Simulation summary

crystal & case & functional & remark & Zn 2p3/2 relative binding energy (substrate line set to zero) [eV] \\
\hline
bare amorphous InGaZnO4 & surface Zn atom (bonded to 3 O, and to C and Zn of the adsorbate; 1.5 Å below the adsorbate-free surface's top heavy atom) beside intact adsorbed ZnMe2, coverage 0.86 per nm² & PBEsol ΔSCF on r2SCAN+rVV10 geometries & its lab check passed, but had no case like this; one small patch, and a learned potential made the glass; at best metastable, as a reacted form is lower & 0.36 \\